First-principles data

TiSnSb [Fddd] was studied in DFT (PBEsol), where its G equals 57 GPa and its modulus of elasticity equals 143 GPa.
Within r2SCAN meta-GGA, HfPd6Pb [P4/mmm] is found to have a magnetic moment per atom of 0.00 μB per atom.
Within r2SCAN meta-GGA, a (110) slab of LuRh<sub>2</sub>Tl [Fm-3m] is found to have a vacuum work function of 4.02 eV.
Pr3NSe3 [Pnma] was studied in r2SCAN+rVV10, without spin-orbit coupling, averaged at 300 K, over all directions, where its mean hole effective mass m<sub>h</sub>* equals 0.95 m0.
TlGaSe2 [I4/mcm] was studied in r2SCAN meta-GGA, where its calculated smallest valence-to-conduction band separation at the same k-point equals 0.85 eV.
Within r2SCAN meta-GGA, a neutral Mn vacancy in MnGaAl2 [P42/mnm] is found to have a total magnetic moment change ΔM upon vacancy formation of 2.49 μB.
A (0001) slab of Mn<sub>3</sub>Pd<sub>5</sub>Sn<sub>2</sub> [R-3m] was studied in r2SCAN meta-GGA, where its vacuum work function equals 3.89 eV.
Within HSE06, as a correction to r2SCAN+rVV10, a (100) slab of HgMnCl<sub>4</sub> [P2/m] is found to have a HSE06-calculated ionization energy (IE) of 7.92 eV and an E<sub>vac</sub> − E<sub>CBM</sub> (HSE06, most stable face) of 4.83 eV.